Calculated properties

When CoPt7 (Fm-3m) (ferromagnetic order) is calculated with PBEsol, the calculated bandgap energy is 0.00 eV.